Computed values

[r2SCAN+rVV10//rev-vdW-DF2] surface-bound COOH on silicon-terminated tetragonal MoSi₂(112) (remark: the same calculation in rev-vdW-DF2 missed its lab check): formation energy (against H2O(g), CH4(g) and H2(g)) = 1.61 eV
[HISS] V_O defect in the interface region of SiO₂ on Si(111), 5.1 Å from interface 2 on the amorphous SiO₂ side, bonded to 2 Si atoms, EF at the valence-band top of Si, relative to molecular O₂ (remark: one site in one model; not checked against measurements): formation energy (charge 0) = 5.77 eV
[RPBE//rev-vdW-DF2] atomic H adsorbed on Al-terminated RuAl(100) precovered with 1.9 tmm per nm², 1.07 nm² cell, tmm: trimethylenemethane (remark: the same calculation in rev-vdW-DF2 missed its lab check on clean surfaces): formation energy (against H2(g)) = -0.12 eV, change in adsorption energy from the clean surface (positive if weaker) = 0.04 eV
[optB88-vdW//rev-vdW-DF2] HCO on the Al/Co-terminated (110) surface of CoAl (remark: the same calculation in rev-vdW-DF2 missed its lab check): formation energy (against CH4(g), H2O(g) and H2(g)) = 0.82 eV
[HISS] fluorine substituting for oxygen in amorphous indium gallium zinc oxide (In:Ga:Zn = 1:1:2), O site originally coordinated by two Zn (1.97, 2.07 Å) and two In (2.13, 2.29 Å), Fermi level at the CBM, relative to ½F₂ and ½O₂ (remark: a learned potential made the glass; not checked against measurements; one site in one model): formation energy (charge +1) = -0.61 eV
[r2SCAN+rVV10//rev-vdW-DF2] CH₂N/TiSi₂(021) adsorption system (C49 phase, Si outermost layer, axes ordered a < c < b) (remark: the same calculation in rev-vdW-DF2 missed its lab check): formation energy (against CH4(g), NH3(g) and H2(g)) = 0.86 eV
[RPBE//rev-vdW-DF2] CNH₂ adsorbed on the Ru(10-11) surface (remark: the same calculation in rev-vdW-DF2 missed its lab check): formation energy (against CH4(g), NH3(g) and H2(g)) = 1.09 eV
[optB88-vdW//rev-vdW-DF2] CH₂CHCHCH adsorbed on the Mo(110) surface (remark: the same calculation in rev-vdW-DF2 missed its lab check): formation energy (against CH4(g) and H2(g)) = 2.30 eV